## reaction IrO(Cp)* → Ir(Cp)* + O* on Ir(211)
harmonic transition-state theory on rev-vdW-DF2 results
remark: this method missed its lab check on barriers
log10 of the forward rate coefficient in s⁻¹ at 200 °C: 9.1
log10 of the forward rate coefficient in s⁻¹ at 300 °C: 9.7
log10 of the forward rate coefficient in s⁻¹ at 400 °C: 10.2
log₁₀(k_−1/s⁻¹), reverse step, per site with θ = 1 for each reacting adsorbate, T = 300 °C: 1.7

## reaction Sc(CH3NC(CH3)NCH2)(Me-amd)2* → Sc(Me-amd)2* + CH3NC(CH3)NCH2* on Sc/Si-terminated ScSi(010) (axes c < a < b), Me-amd: N,N'-dimethylacetamidinate
harmonic transition-state theory on r2SCAN+rVV10//rev-vdW-DF2 results
remark: the same calculation in rev-vdW-DF2 missed its lab check on barriers; the program warned about an electronic state
log10 of the forward rate coefficient in s⁻¹ at 200 °C: 3.6
log10 of the forward rate coefficient in s⁻¹ at 300 °C: 5.0
log10 of the forward rate coefficient in s⁻¹ at 400 °C: 6.0
log₁₀(k_−1/s⁻¹), reverse step, per site with θ = 1 for each reacting adsorbate, T = 300 °C: 2.5

## surface dissociation step SiCl₂I* + * → SiClI* + Cl* on Co/Si-terminated CoSi(100)
harmonic transition-state theory on r2SCAN+rVV10//rev-vdW-DF2 results
remark: the same calculation in rev-vdW-DF2 missed its lab check on barriers; the slab's lower magnetic state isn't used
log10 of the forward rate coefficient in s⁻¹ at 200 °C: 10.5
log10 of the forward rate coefficient in s⁻¹ at 300 °C: 10.9
log10 of the forward rate coefficient in s⁻¹ at 400 °C: 11.2
log₁₀(k_−1/s⁻¹), reverse step, per site with θ = 1 for each reacting adsorbate, T = 300 °C: 9.5

## bond scission of adsorbed RuOF₃ that gives RuF₃* and O* on ruthenium (0001)
harmonic transition-state theory on rev-vdW-DF2 results
remark: this method missed its lab check on barriers
log10 of the forward rate coefficient in s⁻¹ at 200 °C: 9.1
log10 of the forward rate coefficient in s⁻¹ at 300 °C: 9.8
log10 of the forward rate coefficient in s⁻¹ at 400 °C: 10.3
log₁₀(k_−1/s⁻¹), reverse step, per site with θ = 1 for each reacting adsorbate, T = 300 °C: 2.7

## CHC(CH)OH* fragmentation step giving CHCOH* + CH* on an Ni(111) slab
harmonic transition-state theory on r2SCAN+rVV10//rev-vdW-DF2 results
remark: the same calculation in rev-vdW-DF2 missed its lab check on barriers; the barrier may be too low, as DFT didn't follow the whole path
log10 of the forward rate coefficient in s⁻¹ at 200 °C: 4.6
log10 of the forward rate coefficient in s⁻¹ at 300 °C: 6.0
log10 of the forward rate coefficient in s⁻¹ at 400 °C: 7.1
log₁₀(k_−1/s⁻¹), reverse step, per site with θ = 1 for each reacting adsorbate, T = 300 °C: 5.3

## reaction Mo(CH2CHCH2)Cp(CO)2* + O* → Mo(cyclo[CCHCHCHCH])(CH2CHCH2)(CO)2* + OH* on Mo(321)
harmonic transition-state theory on RPBE//rev-vdW-DF2 results
remark: the barrier may be far too high, as the path may not begin at the reactant's lowest pose
base-10 logarithm of the per-site forward rate constant in s⁻¹ at 200 °C and unit coverages: -18.7
base-10 logarithm of the per-site forward rate constant in s⁻¹ at 300 °C and unit coverages: -13.1
base-10 logarithm of the per-site forward rate constant in s⁻¹ at 400 °C and unit coverages: -9.1
log₁₀(k_−1/s⁻¹), reverse step, per site with θ = 1 for each reacting adsorbate, T = 300 °C: -16.1

## ring-opening reaction of cyclo[C(CH)CCHCHCH]* to adsorbed CHCCHCHCHC over Pt(111)
harmonic transition-state theory on r2SCAN+rVV10//rev-vdW-DF2 results
remark: the same calculation in rev-vdW-DF2 missed its lab check on barriers
log10 of the forward rate coefficient in s⁻¹ at 200 °C: 3.0
log10 of the forward rate coefficient in s⁻¹ at 300 °C: 4.9
log10 of the forward rate coefficient in s⁻¹ at 400 °C: 6.2
log10 of the reverse rate constant in s⁻¹ at 300 °C: 0.1

## the reaction W(CH3)* + H* → W* + CH4* on Si-terminated tetragonal WSi2(112)
harmonic transition-state theory on rev-vdW-DF2 results
remark: this method missed its lab check on barriers; probably too high; only an estimate, as no saddle converged
base-10 logarithm of the per-site forward rate constant in s⁻¹ at 200 °C and unit coverages: 0.7
base-10 logarithm of the per-site forward rate constant in s⁻¹ at 300 °C and unit coverages: 3.0
base-10 logarithm of the per-site forward rate constant in s⁻¹ at 400 °C and unit coverages: 4.6
log₁₀(k_−1/s⁻¹), reverse step, per site with θ = 1 for each reacting adsorbate, T = 300 °C: 9.7

## the reaction chain-C6* → 2 CCC* on Ni-terminated δ-Ni2Si(100) (axes b < a < c), chain-C6: a chain of bare carbon atoms
harmonic transition-state theory on RPBE//rev-vdW-DF2 results
remark: the surface itself rearranges; a much lower path may exist
log10 of the forward rate coefficient in s⁻¹ at 200 °C: -11.9
log10 of the forward rate coefficient in s⁻¹ at 300 °C: -7.7
log10 of the forward rate coefficient in s⁻¹ at 400 °C: -4.8
log₁₀(k_−1/s⁻¹), reverse step, per site with θ = 1 for each reacting adsorbate, T = 300 °C: 3.6

## the reaction CH2OH* → CHOH* + H* on Rh(111)
harmonic transition-state theory on r2SCAN+rVV10//rev-vdW-DF2 results
remark: the same calculation in rev-vdW-DF2 missed its lab check on barriers; the slab's lower magnetic state isn't used
log10 of the forward rate coefficient in s⁻¹ at 200 °C: 10.7
log10 of the forward rate coefficient in s⁻¹ at 300 °C: 11.1
log10 of the forward rate coefficient in s⁻¹ at 400 °C: 11.4
log₁₀(k_−1/s⁻¹), reverse step, per site with θ = 1 for each reacting adsorbate, T = 300 °C: 7.5

## the reaction PtCl(CO)* → PtCl* + CO* on Si-terminated PtSi(011) (axes b < a < c)
harmonic transition-state theory on optB88-vdW//rev-vdW-DF2 results
remark: the same calculation in rev-vdW-DF2 missed its lab check on barriers
log10 of the forward rate coefficient in s⁻¹ at 200 °C: -0.7
log10 of the forward rate coefficient in s⁻¹ at 300 °C: 1.6
log10 of the forward rate coefficient in s⁻¹ at 400 °C: 3.3
log₁₀(k_−1/s⁻¹), reverse step, per site with θ = 1 for each reacting adsorbate, T = 300 °C: 9.9

## the reaction Al(CH3)F2* → Al(CH3)F* + F* on Al-terminated Al3Ta(110)
harmonic transition-state theory on r2SCAN+rVV10//rev-vdW-DF2 results
remark: the same calculation in rev-vdW-DF2 missed its lab check on barriers
log10 of the forward rate coefficient in s⁻¹ at 200 °C: 4.8
log10 of the forward rate coefficient in s⁻¹ at 300 °C: 6.4
log10 of the forward rate coefficient in s⁻¹ at 400 °C: 7.3
log₁₀(k_−1/s⁻¹), reverse step, per site with θ = 1 for each reacting adsorbate, T = 300 °C: 13.1
log10 γ at 300 °C, γ = reaction probability per gas-surface collision: 0.0